According to r2SCAN+rVV10, K2Te3 (space group Cmc21) has a K0 of 17 GPa.